DFT results

compound, symmetry, system, functional, computed minimum direct band gap [eV]
monoclinic In3Ga3SSe5, No. 8, "isolated sheet, 1L nanosheet", r²SCAN+D3(BJ), 2.161